DFT results

The (103) face of Pd<sub>2</sub>Al (#139) was studied in DFT-r2SCAN, where its workfunction equals 4.8 eV. The (010) face of PdSbS (#29) was studied in r2SCAN+rVV10, where its workfunction equals 5.2 eV.